Calculated properties

## CuNi₂AsO₆ in R3, rhombohedral
r²SCAN+U and HSE06 results
C11: 344 GPa
C12: 151 GPa
C13: 125 GPa
C33: 296 GPa
C44: 83.5 GPa
C14: 12.5 GPa

## Ba₃Sb₂P in P6̄2m, hexagonal
r²SCAN+rVV10 and r²SCAN results
C11: 52.9 GPa
C12: 27.2 GPa
C13: 23.2 GPa
C33: 53.8 GPa
C44: 21.9 GPa